formula, symmetry, functional, result
C13H13NOS, Pc, r²SCAN+rVV10, first-neighbor distance r(H–O) 1.00 Å; first-neighbor distance r(H–N) 1.02 Å; first-neighbor distance r(C–H) 1.08 Å; first-neighbor distance r(C–O) 1.37 Å; distance between nearest carbon atoms 1.39 Å; first-neighbor distance r(C–S) 1.77 Å
NaFeTiTe3, P-1, DFT-r2SCAN, distance between nearest iron atoms 2.49 Å; first-neighbor distance r(Fe–Te) 2.57 Å; first-neighbor distance r(Ti–Te) 2.74 Å; first-neighbor distance r(Na–Te) 3.18 Å
NiFr2I4, P21/m, r²SCAN+U+rVV10, first-neighbor distance r(Ni–I) 2.59 Å; first-neighbor distance r(Fr–I) 3.87 Å
Ce2Si2IBr, P3m1, r²SCAN+rVV10, distance between nearest silicon atoms 2.39 Å; first-neighbor distance r(Ce–Br) 3.05 Å; first-neighbor distance r(Ce–Si) 3.07 Å; first-neighbor distance r(Ce–I) 3.22 Å
Mo5Rh4Pd, P4/mmm, DFT-r2SCAN, distance between nearest molybdenum atoms 2.72 Å; first-neighbor distance r(Mo–Rh) 2.72 Å; distance between nearest palladium atoms 2.72 Å; distance between nearest rhodium atoms 2.72 Å
Sr2Zn3Al, P-6m2, DFT-r2SCAN, first-neighbor distance r(Zn–Al) 2.62 Å; distance between nearest zinc atoms 2.62 Å; first-neighbor distance r(Sr–Zn) 3.38 Å
LiSrPdAs2, I-4m2, DFT-r2SCAN, distance between nearest arsenic atoms 2.52 Å; first-neighbor distance r(Li–As) 2.57 Å; first-neighbor distance r(Pd–As) 2.57 Å; first-neighbor distance r(Sr–As) 3.29 Å
Zn3La3Si2, Cmcm, DFT-r2SCAN, distance between nearest zinc atoms 2.41 Å; first-neighbor distance r(Zn–Si) 2.46 Å; first-neighbor distance r(La–Zn) 3.13 Å; first-neighbor distance r(La–Si) 3.17 Å
Cu6Au5Zn, Immm, DFT-r2SCAN, first-neighbor distance r(Cu–Au) 2.62 Å; first-neighbor distance r(Cu–Zn) 2.67 Å
C20H14N2O2, P21/c, r²SCAN+rVV10, first-neighbor distance r(H–O) 0.98 Å; first-neighbor distance r(C–H) 1.08 Å; first-neighbor distance r(C–N) 1.33 Å; distance between nearest carbon atoms 1.34 Å; first-neighbor distance r(C–O) 1.35 Å
Rh2Se3, R-3c, DFT-r2SCAN, first-neighbor distance r(Rh–Se) 2.47 Å
Y4Mg5Ag, C2/m, DFT-r2SCAN, first-neighbor distance r(Y–Ag) 3.05 Å; distance between nearest magnesium atoms 3.15 Å; first-neighbor distance r(Y–Mg) 3.15 Å
Pb2Tl3SbS6, C2/m, r²SCAN+rVV10, first-neighbor distance r(Sb–S) 2.53 Å; first-neighbor distance r(Pb–S) 2.92 Å; first-neighbor distance r(Tl–S) 3.04 Å
Mg2SiO4, Fddd, DFT-r2SCAN, first-neighbor distance r(Si–O) 1.63 Å; first-neighbor distance r(Mg–O) 1.99 Å
Zr2At3Br3, P-62m, r²SCAN+rVV10, first-neighbor distance r(Zr–Br) 2.69 Å; first-neighbor distance r(Zr–At) 3.02 Å
CsKCd2F6, P4/mmm, DFT-r2SCAN, first-neighbor distance r(Cd–F) 2.19 Å; first-neighbor distance r(K–F) 3.06 Å; first-neighbor distance r(Cs–F) 3.13 Å
NpTl2Br6, P-31m, r²SCAN+rVV10, first-neighbor distance r(Np–Br) 2.77 Å; first-neighbor distance r(Tl–Br) 3.28 Å
Ir3RhSr2Si4, P-4m2, DFT-r2SCAN, first-neighbor distance r(Ir–Si) 2.43 Å; first-neighbor distance r(Rh–Si) 2.43 Å; first-neighbor distance r(Sr–Ir) 3.21 Å
Au3Yb5, I4/mcm, DFT-r2SCAN, distance between nearest gold atoms 2.87 Å; first-neighbor distance r(Yb–Au) 2.99 Å
AgRbPo, P63/mmc, r²SCAN+rVV10, first-neighbor distance r(Ag–Po) 2.85 Å; first-neighbor distance r(Rb–Ag) 3.81 Å
CrTlH2Cl8, P-1, r²SCAN+U+rVV10, first-neighbor distance r(H–Cl) 1.45 Å; first-neighbor distance r(Cr–Cl) 2.34 Å; first-neighbor distance r(Tl–Cl) 2.55 Å
La(TeO3)Cl, Pnma, DFT-r2SCAN, first-neighbor distance r(Te–O) 1.85 Å; first-neighbor distance r(La–O) 2.33 Å; first-neighbor distance r(La–Cl) 2.94 Å
CuPtY2, Pmn21, DFT-r2SCAN, first-neighbor distance r(Pt–Cu) 2.73 Å; first-neighbor distance r(Y–Cu) 2.90 Å
Ga2Ag6Ba, P4/mmm, DFT-r2SCAN, distance between nearest gallium atoms 2.61 Å; first-neighbor distance r(Ag–Ga) 2.70 Å; distance between nearest silver atoms 2.85 Å; first-neighbor distance r(Ba–Ag) 3.50 Å